MACE-MPA-0 (machine-learned potential) predicts that Pb₆SnS₃Se₄ in Cm has a Hill shear modulus of 20.07 GPa, a VRH Young's modulus of 51.92 GPa, a Voigt-Reuss-Hill Poisson ratio ν_VRH of 0.293, a v_L (polycrystal) of 3.058 km/s, a polycrystalline shear wave velocity of 1.654 km/s and an elastic Debye temperature θ_D of 179.5 K.